HSE06 gives Y3N2 in R-3m, rhombohedral a volume of 18.4 Å³ per atom.

LDA+U gives Li3CrO3H3 in R3 (on the lattice of Li3MoO3H3) a calculated energy band gap of 1.72 eV.

HISS predicts that IrCuN4 in Cmmm, orthorhombic has a min. optical phonon freq. at Γ (imag. as negative) of -280.9 cm^-1.

r²SCAN+rVV10 predicts that Sc5Pt4Sn in P4/mmm, tetragonal (remark: doubtful: it includes the strain energy of another functional's geometry) has an E_form of -1.17 eV atom⁻¹.